Simulation summary

Sc5C in R-3m by r²SCAN => formation energy -0.28 eV per atom
Al<sub>2</sub>Ga<sub>2</sub>InB<sub>3</sub>P<sub>8</sub> in P2 by MACE-MPA-0 (machine-learned potential) => formation energy -0.19 eV per atom
SnGaZr<sub>4</sub>C<sub>2</sub> in P-6m2 by HSE06 (remark: doubtful: it includes the strain energy of another functional's geometry) => formation energy -0.91 eV per atom
Mg2ZnAl3Sb3Te3 in Cm by WC => formation energy -0.36 eV per atom